First-principles data

r2SCAN gives Sc6Ni7Zn16 intermetallic in Fm-3m an average volume per atom of 14.5 Å3/atom.
r2SCAN+rVV10 predicts that C12H30IN6NaO6 in R-3 has a principal component of the electric field gradient at the sodium site of -0.90 ×10²¹ V/m², a quadrupole asymmetry parameter for sodium of 0.00, an abs(C_Q) for Na of 2.26 MHz, a frequency of the uppermost Na NQR line of 1.13 MHz, a principal component of the electric field gradient at the oxygen site of 15.5 ×10²¹ V/m² and a quadrupole asymmetry parameter for oxygen of 0.91.
r2SCAN predicts that lanthanum indium sulfide (La5InS8) in I-4 has a number of electrons in occupied 5d states per La atom of 1.7, a number of electrons in occupied 4f states per La atom of 0.2, an occupied La 4f band center relative to the valence band maximum of -2.41 eV, a number of electrons in occupied 5s states per In atom of 1.8, an occupied In 5s band center relative to the valence band maximum of -2.72 eV and a number of electrons in occupied 5p states per In atom of 1.0.
r2SCAN gives zirconium tungsten carbide (Zr4WC5) in R-3m a number of electrons in occupied 4d states per Zr atom of 2.8, a number of electrons in occupied 5d states per W atom of 4.5, a number of electrons in occupied 2p states per C atom of 3.3 and an E_F-referenced center of mass of the occupied C 2p partial DOS of -3.31 eV.
r2SCAN gives Ta2WRu5B2 in P4/mbm a number of electrons in occupied 5d states per Ta atom of 3.7, an E_F-referenced center of mass of the occupied Ta 5d partial DOS of -3.24 eV, a number of electrons in occupied 5d states per W atom of 4.7, an E_F-referenced center of mass of the occupied W 5d partial DOS of -3.73 eV, a number of electrons in occupied 4d states per Ru atom of 7.2 and an E_F-referenced center of mass of the occupied Ru 4d partial DOS of -3.65 eV.
r2SCAN+rVV10 predicts that Ag2I2Cl5 in C2/m has an average net Bader charge per Ag atom of 0.69 e, an average net Bader charge per I atom of 0.46 e and an average net Bader charge per Cl atom of -0.46 e.
r2SCAN predicts that ZrPtZn2 intermetallic in Cmcm has an average volume per atom of 16.5 Å3/atom.
r2SCAN predicts that FePt6Cu5 intermetallic in Immm has a slope of ln(magnetic moment) vs. ln(volume) of 0.12 and a bulk modulus −V(∂P/∂V) of 215 GPa.
r2SCAN predicts that Ba2Pd4AuIn3 in P-4m2 has a volume-specific absorption cross-section σ_abs/V of a small sphere in H₂O (400–700 nm) of 29 μm²/μm³ and a volume-specific absorption cross-section σ_abs/V of a small sphere in H₂O (700–1350 nm) of 5.9 μm²/μm³.
r2SCAN+rVV10 predicts that C40H28MnN2O6 in P-1 has a net magnetic moment μ of 0.06 μB/atom.
r2SCAN predicts that Hf3IrAl3Si2 in P-62m has an unscreened plasma frequency of 3.09 eV, an RMS Fermi velocity of 3.22 ×10⁵ m/s, an electrical resistivity times electron MFP of 19.9 ×10⁻¹⁶ Ω m², a minimum unscreened plasma frequency of 2.23 eV, a largest principal value of ω_p of 3.44 eV and a best-axis ρλ of 16.9 ×10⁻¹⁶ Ω m².
r2SCAN gives rubidium gallium oxide (RbGaO2) in Pbca a formation energy relative to the convex hull of 0.0 meV per atom, a cohesive energy of 4.33 eV atom⁻¹ and a density ρ of 4.80 g/cm³.
r2SCAN gives titanium tungsten indium carbide (Ti4W2In3C3) in C2/c an average volume per atom of 14.7 Å3/atom.
HSE06 predicts that rubidium dysprosium zinc telluride (RbDyZnTe3) in Cmcm (remark: 4f levels left out) has a calculated lowest direct bandgap of 2.08 eV, a calculated E_g^SOC of 1.83 eV and a calculated min. direct gap (incl. SOC) of 1.85 eV.
HSE06 gives thallium gadolinium selenide (TlGdSe4) in P4/nbm a calculated lowest direct bandgap of 2.12 eV and a calculated E_g^SOC of 1.10 eV.
r2SCAN+rVV10 gives C14H13AgClN5O4 in P2_1/m a number of electrons in occupied 4d states per Ag atom of 9.8, an occupied Ag 4d band center relative to the valence band maximum of -2.09 eV, a number of electrons in occupied 2p states per C atom of 2.7, an occupied C 2p band center relative to the valence band maximum of -5.39 eV, a number of electrons in occupied 2p states per O atom of 4.7 and an occupied O 2p band center relative to the valence band maximum of -3.83 eV.
r2SCAN predicts that platinum copper phosphide (Pt5CuP) in P4/mmm has a formation enthalpy of -0.28 eV atom⁻¹.
r2SCAN predicts that TlAgO5Se in C2/c has an electron effective mass of 0.37 m₀.
HSE06 predicts that N4H16HgBr6 in P4/mnc has a calculated band gap of 3.23 eV.
r2SCAN gives Zr4AuZn5 intermetallic in C2/m a CIE 1976 lightness of 74, a colour parameter a* of 4, a color parameter b* of 3 and a chroma (C*_ab) of 5.
r2SCAN predicts that strontium platinum tin silicide (SrPt2SnSi) in P4/nmm has a reflectivity (450 nm) of 56 %, a reflectivity (550 nm) of 60 %, a reflectivity (633 nm) of 63 % and a reflectivity (650 nm) of 63 %.
r2SCAN+rVV10 predicts that barium cerium protactinium sulfide (Ba2CePaS6) in P2_1/c has a principal component of the electric field gradient at the barium site of -4.94 ×10²¹ V/m², a quadrupole asymmetry parameter for barium of 0.16, an abs(C_Q) for Ba of 28.2 MHz and a frequency of the uppermost Ba NQR line of 14.2 MHz.
r2SCAN predicts that bismuth zinc indium sulfide (BiZnInS4) in Imma has an occupied In 5s band center relative to the valence band maximum of -6.43 eV, a number of electrons in occupied 5p states per In atom of 1.5, a number of electrons in occupied 3p states per S atom of 4.8 and an occupied S 3p band center relative to the valence band maximum of -2.60 eV.
r2SCAN gives Sc2AuZn intermetallic in P4/mmm an unscreened intraband plasma energy of 3.66 eV, a minimum unscreened plasma energy over polarizations of 2.88 eV, a first (lowest) plasmon energy of 12.82 eV, a quasi-static Q_LSPR (−ε_1/ε_2) at 633 nm of 0.05, a solar absorptivity of the opaque material of 45 % and a T_vis of a 10 nm film of 38 %.
r2SCAN gives CaFeRuSi2 in I-4m2 an average net Bader charge per Ca atom of 1.38 e, an average net Bader charge per Fe atom of 0.13 e, an average net Bader charge per Ru atom of -1.00 e and an average net Bader charge per Si atom of -0.26 e.
r2SCAN gives gold niobium selenide (AuNbSe2) in P6_3/mmc a reflectivity (450 nm) of 37 %, a reflectivity (550 nm) of 33 %, a reflectivity (633 nm) of 36 % and a reflectivity (650 nm) of 37 %.
r2SCAN+rVV10 gives BaSiTe3 in P-1 a rigidity modulus of 10.9 GPa, an E of 27.4 GPa, a Poisson's coefficient ν of 0.26, a density ρ of 5.11 g/cm³, a bulk modulus −V(∂P/∂V) of 17.4 GPa and a universal anisotropy index A^U of 1.8.
r2SCAN with spin–orbit coupling gives TiMn intermetallic in Pm-3m a spin magnetization μ₀M of 0.40 T.
HSE06 predicts that lithium thallium neptunium bromide (LiTlNpBr5) in C2/c has a calculated lowest direct bandgap of 3.57 eV.
r2SCAN gives Mn6C2N in P-31m a principal component of the electric field gradient at the nitrogen site of 0.23 ×10²¹ V/m², a quadrupole asymmetry parameter for nitrogen of 0.00, an abs(C_Q) for N of 0.114 MHz and a frequency of the uppermost N NQR line of 0.085 MHz.
r2SCAN predicts that barium silver arsenide (BaAg3As2) in C2/m has a bulk elastic modulus of 63 GPa.
r2SCAN+rVV10 predicts that niobium telluride (Nb7Te12) in C2/m has an average volume per atom of 26.3 Å3/atom.